Mg2Zn17 (R-3m) by r²SCAN -> computed band gap 0.00 eV
(100)-oriented Ni6La12Sb surface (Im-3), non-spin-polarized by r²SCAN -> work function 2.84 eV